When an O atom (bonded to 1 In and 2 Ga; 3.95 Å from the defect) at interstitial H (charge -1; as a hydroxyl; nearest metals Ga at 2.5 Å, Ga at 2.6 Å, Ga at 2.8 Å, Ga at 3.0 Å and Ga at 3.2 Å) in amorphous In-Ga oxide (In:Ga = 1:5) is calculated with HSE06 on r²SCAN geometries (remark: such values missed their lab check; a learned potential made the glass; metals trap two of the electrons, and in HSE06 such forms are almost never as stable as charge +1; includes a lasting rearrangement of the glass), the electric quadrupole coupling constant C_Q of the O-17 nucleus is 6.07 MHz.
We ran HSE06 on r²SCAN geometries on an O atom (neighbours Ga at 1.84 Å (which has 3 O), In at 2.15 Å (6 O), In at 2.16 Å (5 O); 2.44 Å from the defect) at an O vacancy holding one H (charge -1; as H on metal; the missing O was bonded to 2 In and 1 Ga; nearest metals Ga at 1.5 Å, In at 1.8 Å, In at 2.3 Å, Ga at 3.0 Å and Ga at 3.3 Å) in amorphous InGaO_x (In/Ga = 1/1) (remark: such values missed their lab check; a learned potential made the glass; it may ionize in a larger cell; metals trap two of the electrons, and in HSE06 such forms are almost never as stable as charge +1; the sign means little, as η is near 1) and found that its electric quadrupole coupling constant C_Q of the O-17 nucleus is 4.55 MHz and its asymmetry parameter η of the electric field gradient tensor is 0.92.
When an O atom (bonded to 2 In and 2 Zn; 3.60 Å from the defect) at an O vacancy (charge 0; the missing O was bonded to 1 In and 2 Zn; nearest metals Zn at 1.7 Å, In at 1.8 Å, Zn at 2.3 Å, Zn at 3.4 Å and Zn at 3.5 Å) in amorphous InZnO_x (In/Zn = 1/1) is calculated with DFT-r2SCAN (remark: such values missed their lab check; a learned potential made the glass; the structure isn't a minimum in HSE06), the electric quadrupole coupling constant C_Q of the O-17 nucleus is -1.71 MHz and the asymmetry parameter η of the electric field gradient tensor is 0.17.
When an O atom (bonded to 1 In, 1 Ga and 2 Zn; 3.97 Å from the defect) at interstitial H (charge -1; as H on metal; nearest metals Zn at 1.6 Å, Zn at 1.8 Å, Zn at 2.6 Å, Ga at 2.9 Å and Ga at 3.4 Å) in amorphous indium gallium zinc oxide with an atomic ratio of In:Ga:Zn = 1:3:6 is calculated with HSE06 on r²SCAN geometries (remark: such values missed their lab check; a learned potential made the glass; usually not the lowest form at this charge; includes a lasting rearrangement of the glass), the electric quadrupole coupling constant C_Q of the O-17 nucleus is 4.49 MHz.
When an O atom (bonded to 1 In, 1 Ga and 2 Zn; 3.13 Å from the defect) at an O vacancy holding one H (charge +1; as H on metal; the missing O was bonded to 2 In and 2 Zn; nearest metals Zn at 1.7 Å, In at 2.2 Å, In at 2.5 Å, Zn at 2.7 Å and Ga at 3.2 Å) in amorphous indium gallium zinc oxide with an atomic ratio of In:Ga:Zn = 1:1:2 is calculated with LAK on r²SCAN geometries (remark: such values missed their lab check; a learned potential made the glass), the electric quadrupole coupling constant C_Q of the O-17 nucleus is 1.60 MHz.
When an O atom (bonded to 2 Ga and 2 Zn; 3.53 Å from the defect) at interstitial H (charge -1; as a hydroxyl; nearest metals Ga at 2.4 Å, Ga at 2.4 Å, Ga at 2.5 Å, In at 2.6 Å and Ga at 2.8 Å) in amorphous indium gallium zinc oxide with an atomic ratio of In:Ga:Zn = 1:4:1 is calculated with LAK on r²SCAN geometries (remark: such values missed their lab check; a learned potential made the glass; metals trap two of the electrons, and in HSE06 such forms are almost never as stable as charge +1; includes a lasting rearrangement of the glass), the electric quadrupole coupling constant C_Q of the O-17 nucleus is 3.58 MHz.
When an O atom (bonded to 2 In and 2 Zn; 3.37 Å from the defect) at interstitial H (charge +1; as a hydroxyl; nearest metals Zn at 2.4 Å, Zn at 2.5 Å, Zn at 2.6 Å, Zn at 2.7 Å and In at 2.7 Å) in amorphous In-Zn oxide (In:Zn = 1:2) is calculated with HSE06 on r²SCAN geometries (remark: such values missed their lab check; a learned potential made the glass; the sign means little, as η is near 1), the electric quadrupole coupling constant C_Q of the O-17 nucleus is 1.86 MHz.
We ran LAK on r²SCAN geometries on an O atom (bonded to 2 In and 1 Ga at 1.84 to 2.20 Å) in amorphous InGaO_x (In/Ga = 2/1) (quenched structure 6, no defects) (remark: such values missed their lab check; a learned potential made the glass) and found that its electric quadrupole coupling constant C_Q of the O-17 nucleus is 3.29 MHz.
We ran DFT-r2SCAN on an O atom (bonded to 1 In, 1 Ga and 2 Zn; 2.87 Å from the defect) at an O vacancy holding one H (charge -1; as H on metal; the missing O was bonded to 1 In, 1 Ga and 2 Zn; nearest metals Ga at 1.7 Å, Zn at 1.9 Å, In at 2.1 Å, Zn at 2.2 Å and Zn at 3.4 Å) in a-InGaZnO₄ (cooling rate 270 K/ps) (remark: such values missed their lab check; a learned potential made the glass; metals trap two of the electrons, and in HSE06 such forms are almost never as stable as charge +1) and found that its electric quadrupole coupling constant C_Q of the O-17 nucleus is 3.25 MHz and its asymmetry parameter η of the electric field gradient tensor is 0.73.
We ran LAK on r²SCAN geometries on an O atom (bonded to 1 In, 1 Ga and 1 Zn; 2.51 Å from the defect) at an O vacancy holding one H (charge -1; as H on metal; the missing O was bonded to 1 In, 1 Ga and 1 Zn; nearest metals In at 1.8 Å, Zn at 2.1 Å, Ga at 2.3 Å, In at 3.2 Å and In at 3.3 Å) in amorphous indium gallium zinc oxide with an atomic ratio of In:Ga:Zn = 2:3:1 (remark: such values missed their lab check; a learned potential made the glass; it may ionize in a larger cell; metals trap two of the electrons, and in HSE06 such forms are almost never as stable as charge +1; includes a lasting rearrangement of the glass; the sign means little, as η is near 1) and found that its electric quadrupole coupling constant C_Q of the O-17 nucleus is -3.14 MHz.
When an O atom (bonded to 3 In and 1 Zn; to 3 In without the defect; 3.19 Å from the defect) at an O vacancy (charge +2; the missing O was bonded to 3 In; nearest metals In at 2.3 Å, In at 2.5 Å, In at 2.8 Å, In at 3.0 Å and In at 3.1 Å) in amorphous In-Ga-Zn oxide (In:Ga:Zn = 4:1:1) is calculated with HSE06 on r²SCAN geometries (remark: such values missed their lab check; a learned potential made the glass), the electric quadrupole coupling constant C_Q of the O-17 nucleus is 3.17 MHz.
We ran LAK on r²SCAN geometries on an O atom (bonded to 3 Ga; 2.79 Å from the defect) at an O vacancy (charge 0; the missing O was bonded to 2 Ga and 1 Zn; nearest metals Ga at 1.6 Å, Ga at 1.6 Å, Zn at 2.3 Å, Ga at 2.9 Å and Ga at 3.2 Å) in amorphous GaZnO_x (Ga/Zn = 5/1) (remark: such values missed their lab check; a learned potential made the glass) and found that its electric quadrupole coupling constant C_Q of the O-17 nucleus is 5.25 MHz.
We ran LAK on r²SCAN geometries on an O atom (bonded to 1 In and 2 Ga; 3.29 Å from the defect) at an O vacancy holding one H (charge +1; as H on metal; the missing O was bonded to 3 In and 1 Ga; nearest metals In at 2.0 Å, In at 2.4 Å, Ga at 2.5 Å, In at 2.6 Å and In at 2.8 Å) in amorphous InGaO_x (In/Ga = 3/1) (remark: such values missed their lab check; a learned potential made the glass; includes a lasting rearrangement of the glass) and found that its electric quadrupole coupling constant C_Q of the O-17 nucleus is 5.43 MHz.
We ran DFT-r2SCAN on an O atom (of a hydroxyl; neighbours Ga at 1.89 Å (which has 4 O), Ga at 1.92 Å (4 O); H at 0.973 Å; 0.97 Å from the defect) at interstitial H (charge +1; as a hydroxyl; nearest metals Ga at 2.4 Å, Ga at 2.5 Å, Ga at 2.7 Å, Ga at 3.0 Å and Ga at 3.5 Å) in amorphous-phase Ga₂O₃ (remark: such values missed their lab check; a learned potential made the glass; includes a lasting rearrangement of the glass; the sign means little, as η is near 1) and found that its electric quadrupole coupling constant C_Q of the O-17 nucleus is 7.28 MHz and its asymmetry parameter η of the electric field gradient tensor is 0.86.
When an O atom (bonded to 2 Ga and 1 Zn; 3.41 Å from the defect) at an O vacancy with one H 3.9 Å away (charge -1; as H on metal; the missing O was bonded to 1 In and 2 Ga; the metals nearest to the vacant site are In at 1.4 Å, Ga at 1.7 Å, Zn at 2.2 Å, Ga at 2.8 Å and Zn at 3.6 Å) in amorphous indium gallium zinc oxide with an atomic ratio of In:Ga:Zn = 1:2:1 is calculated with HSE06 on r²SCAN geometries (remark: such values missed their lab check; a learned potential made the glass; metals trap two of the electrons, and in HSE06 such forms are almost never as stable as charge +1), the electric quadrupole coupling constant C_Q of the O-17 nucleus is 4.87 MHz.
When an O atom (bonded to 4 Zn; 2.71 Å from the defect) at an O vacancy with one H 2.8 Å away (charge -1; as H on metal; the missing O was bonded to 1 Ga and 2 Zn; the metals nearest to the vacant site are Zn at 1.5 Å, Ga at 1.6 Å, Zn at 1.9 Å, Zn at 3.2 Å and Zn at 3.5 Å) in amorphous GaZnO_x (Ga/Zn = 1/5) is calculated with DFT-r2SCAN (remark: such values missed their lab check; a learned potential made the glass; metals trap two of the electrons, and in HSE06 such forms are almost never as stable as charge +1), the electric quadrupole coupling constant C_Q of the O-17 nucleus is 3.22 MHz and the asymmetry parameter η of the electric field gradient tensor is 0.40.
When an O atom (bonded to 2 In and 2 Zn; 3.19 Å from the defect) at interstitial H (charge +1; as a hydroxyl; nearest metals Zn at 2.5 Å, In at 2.5 Å, Ga at 2.7 Å, In at 2.7 Å and In at 2.9 Å) in amorphous indium gallium zinc oxide with an atomic ratio of In:Ga:Zn = 2:1:1 is calculated with DFT-r2SCAN (remark: such values missed their lab check; a learned potential made the glass; includes a lasting rearrangement of the glass), the electric quadrupole coupling constant C_Q of the O-17 nucleus is 2.32 MHz and the asymmetry parameter η of the electric field gradient tensor is 0.73.
When an O atom (bonded to 1 Ga and 3 Zn; 3.81 Å from the defect) at interstitial H (charge -1; as a hydroxyl; nearest metals Ga at 2.5 Å, Zn at 2.6 Å, Zn at 2.8 Å, Zn at 2.8 Å and Ga at 3.1 Å) in amorphous GaZnO_x (Ga/Zn = 1/1) is calculated with DFT-r2SCAN (remark: such values missed their lab check; a learned potential made the glass; metals trap two of the electrons; includes a lasting rearrangement of the glass), the electric quadrupole coupling constant C_Q of the O-17 nucleus is 1.39 MHz and the asymmetry parameter η of the electric field gradient tensor is 0.20.
We ran r²SCAN with semicore states on an O atom (bonded to 1 Ga and 3 Zn at 1.88 to 2.40 Å) in amorphous indium gallium zinc oxide with an atomic ratio of In:Ga:Zn = 1:1:4 (quenched structure 5, no defects) (remark: such values missed their lab check; a learned potential made the glass) and found that its electric quadrupole coupling constant C_Q of the O-17 nucleus is 3.69 MHz.
When an O atom (bonded to 3 In and 1 Zn; 2.79 Å from the defect) at an O vacancy (charge +2; the missing O was bonded to 4 In; nearest metals In at 2.1 Å, In at 2.3 Å, In at 2.5 Å, In at 2.6 Å and In at 3.3 Å) in amorphous InZnO_x (In/Zn = 2/1) is calculated with HSE06 on r²SCAN geometries (remark: such values missed their lab check; a learned potential made the glass), the electric quadrupole coupling constant C_Q of the O-17 nucleus is 3.04 MHz.
When an O atom (bonded to 5 Zn at 1.99 to 2.21 Å) in amorphous InZnO_x (In/Zn = 1/5) (quenched structure 4, no defects) is calculated with r²SCAN with semicore states (remark: such values missed their lab check; a learned potential made the glass), the electric quadrupole coupling constant C_Q of the O-17 nucleus is 1.71 MHz.
We ran LAK on r²SCAN geometries on an O atom (of a hydroxyl; neighbours Zn at 2.05 Å (which has 4 O), In at 2.18 Å (6 O), In at 2.22 Å (5 O); H at 1.020 Å; 1.02 Å from the defect) at interstitial H (charge +1; as a hydroxyl; nearest metals Zn at 2.2 Å, In at 2.5 Å, Zn at 2.5 Å, In at 2.5 Å and In at 2.6 Å) in amorphous indium gallium zinc oxide with an atomic ratio of In:Ga:Zn = 5:1:6 (remark: such values missed their lab check; a learned potential made the glass) and found that its electric quadrupole coupling constant C_Q of the O-17 nucleus is -3.67 MHz and its asymmetry parameter η of the electric field gradient tensor is 0.34.
When an O atom (bonded to 3 Ga at 1.81 to 2.07 Å) in amorphous GaZnO_x (Ga/Zn = 2/1) (quenched structure 8, no defects) is calculated with r²SCAN with semicore states (remark: such values missed their lab check; a learned potential made the glass; the sign means little, as η is near 1), the electric quadrupole coupling constant C_Q of the O-17 nucleus is -5.46 MHz.
When an O atom (bonded to 3 In and 1 Zn; 3.21 Å from the defect) at an O vacancy (charge +2; the missing O was bonded to 3 In; nearest metals In at 2.3 Å, In at 2.5 Å, In at 2.8 Å, In at 3.2 Å and In at 3.2 Å) in amorphous InZnO_x (In/Zn = 5/1) is calculated with LAK on r²SCAN geometries (remark: such values missed their lab check; a learned potential made the glass), the electric quadrupole coupling constant C_Q of the O-17 nucleus is -2.83 MHz.
We ran HSE06 on r²SCAN geometries on an O atom (bonded to 3 In and 1 Zn; 3.50 Å from the defect) at interstitial H (charge +1; as a hydroxyl; nearest metals In at 2.6 Å, In at 2.6 Å, In at 2.6 Å, Ga at 2.7 Å and In at 2.8 Å) in amorphous indium gallium zinc oxide with an atomic ratio of In:Ga:Zn = 3:1:1 (remark: such values missed their lab check; a learned potential made the glass; includes a lasting rearrangement of the glass) and found that its electric quadrupole coupling constant C_Q of the O-17 nucleus is 2.43 MHz.
We ran DFT-r2SCAN on an O atom (bonded to 2 In and 1 Ga; 3.09 Å from the defect) at interstitial H (charge -1; as a hydroxyl; nearest metals Zn at 2.4 Å, In at 2.5 Å, Zn at 2.7 Å, In at 2.9 Å and In at 3.0 Å) in amorphous In-Ga-Zn oxide (In:Ga:Zn = 2:1:2) (remark: such values missed their lab check; a learned potential made the glass; it may ionize in a larger cell; metals trap two of the electrons, and in HSE06 such forms are almost never as stable as charge +1) and found that its electric quadrupole coupling constant C_Q of the O-17 nucleus is 6.29 MHz and its asymmetry parameter η of the electric field gradient tensor is 0.34.
When an O atom (bonded to 1 Ga and 3 Zn; 2.84 Å from the defect) at an O vacancy holding one H (charge +1; as H on metal; the missing O was bonded to 2 Ga and 2 Zn; nearest metals Zn at 1.7 Å, Ga at 1.9 Å, Ga at 2.3 Å, Zn at 2.4 Å and Ga at 3.4 Å) in amorphous indium gallium zinc oxide with an atomic ratio of In:Ga:Zn = 1:3:2 is calculated with DFT-r2SCAN (remark: such values missed their lab check; a learned potential made the glass), the electric quadrupole coupling constant C_Q of the O-17 nucleus is 3.22 MHz and the asymmetry parameter η of the electric field gradient tensor is 0.88.
We ran DFT-r2SCAN on an O atom (bonded to 4 In; to 3 In without the defect; 3.67 Å from the defect) at an O vacancy (charge 0; the missing O was bonded to 3 In; nearest metals In at 1.9 Å, In at 2.0 Å, In at 2.3 Å, In at 2.5 Å and In at 3.4 Å) in amorphous-phase In₂O₃ (remark: such values missed their lab check; a learned potential made the glass; it may ionize in a larger cell; includes a lasting rearrangement of the glass) and found that its electric quadrupole coupling constant C_Q of the O-17 nucleus is -1.71 MHz and its asymmetry parameter η of the electric field gradient tensor is 0.66.
We ran DFT-r2SCAN on an O atom (bonded to 1 In, 1 Ga and 1 Zn; 2.57 Å from the defect) at an O vacancy (charge 0; the missing O was bonded to 1 In, 1 Ga and 1 Zn; nearest metals In at 1.8 Å, Ga at 2.5 Å, Zn at 2.6 Å, Zn at 2.7 Å and In at 3.3 Å) in amorphous indium gallium zinc oxide with an atomic ratio of In:Ga:Zn = 3:2:1 (remark: such values missed their lab check; a learned potential made the glass; it may ionize in a larger cell) and found that its electric quadrupole coupling constant C_Q of the O-17 nucleus is 5.05 MHz and its asymmetry parameter η of the electric field gradient tensor is 0.35.
We ran HSE06 on r²SCAN geometries on an O atom (bonded to 4 Ga; 3.87 Å from the defect) at an O vacancy (charge +2; the missing O was bonded to 3 Ga; nearest metals Ga at 1.9 Å, Ga at 2.2 Å, Ga at 2.6 Å, In at 2.8 Å and Ga at 3.1 Å) in amorphous InGaO_x (In/Ga = 1/2) (remark: such values missed their lab check; a learned potential made the glass; includes a lasting rearrangement of the glass; the sign means little, as η is near 1) and found that its electric quadrupole coupling constant C_Q of the O-17 nucleus is 2.80 MHz.
When an O atom (bonded to 2 In and 2 Zn; 3.80 Å from the defect) at an O vacancy holding one H (charge -1; as H on metal; the missing O was bonded to 1 In and 3 Zn; nearest metals Zn at 1.9 Å, Zn at 2.0 Å, Zn at 2.1 Å, In at 2.2 Å and Zn at 3.1 Å) in amorphous InZnO_x (In/Zn = 1/3) is calculated with DFT-r2SCAN (remark: such values missed their lab check; a learned potential made the glass; it may ionize in a larger cell; metals trap two of the electrons, and in HSE06 such forms are almost never as stable as charge +1), the electric quadrupole coupling constant C_Q of the O-17 nucleus is 3.49 MHz and the asymmetry parameter η of the electric field gradient tensor is 0.23.
We ran DFT-r2SCAN on an O atom (bonded to 3 In and 1 Zn; 3.05 Å from the defect) at an O vacancy with one H 2.7 Å away (charge -1; as H on metal; the missing O was bonded to 3 In; the metals nearest to the vacant site are Ga at 1.6 Å, In at 2.1 Å, In at 2.1 Å, In at 2.2 Å and In at 3.9 Å) in amorphous indium gallium zinc oxide with an atomic ratio of In:Ga:Zn = 10:1:1 (remark: such values missed their lab check; a learned potential made the glass; it may ionize in a larger cell; metals trap two of the electrons, and in HSE06 such forms are almost never as stable as charge +1) and found that its electric quadrupole coupling constant C_Q of the O-17 nucleus is 2.21 MHz and its asymmetry parameter η of the electric field gradient tensor is 0.37.